First-principles data

Compound, Space group, Method, Shear sound speed (polycrystalline) [km/s], Debye temperature derived from elastic moduli [K]
Na6B2AsP3, R3, DFT-PBEsol, 2.380, 280.2